With r²SCAN+rVV10, we obtain for a freestanding ZrO<sub>2</sub> membrane with (111) faces and 8 cation layers, derived from the monoclinic P21/c polymorph (clean surface) (remark: not checked against measurements) a mean cation–anion bond length in cation layer 1 (numbered from the surface, average of the two faces) of 2.115 angstrom, a mean cation–anion bond length in cation layer 2 (numbered from the surface, average of the two faces) of 2.139 angstrom, a mean cation–anion bond length in cation layer 3 (numbered from the surface, average of the two faces) of 2.142 angstrom and a mean cation–anion bond length in cation layer 4 (numbered from the surface, average of the two faces) of 2.143 angstrom.

Calculations on an isolated slab with 10 metal-atom layers built from bulk P42/nmc HfO<sub>2</sub> in the (112) orientation (indexing cell: 3.6 × 3.6 × 5.2 Å, adsorbates: none) with r²SCAN+rVV10 (remark: not checked against measurements; the film left that phase as it relaxed, and what it became depends on the search) yield a mean cation–anion bond length in cation layer 1 (numbered from the surface, average of the two faces) of 2.060 angstrom, a mean cation–anion bond length in cation layer 2 (numbered from the surface, average of the two faces) of 2.124 angstrom, a mean cation–anion bond length in cation layer 3 (numbered from the surface, average of the two faces) of 2.125 angstrom, a mean cation–anion bond length in cation layer 4 (numbered from the surface, average of the two faces) of 2.130 angstrom and a mean cation–anion bond length in cation layer 5 (numbered from the surface, average of the two faces) of 2.129 angstrom.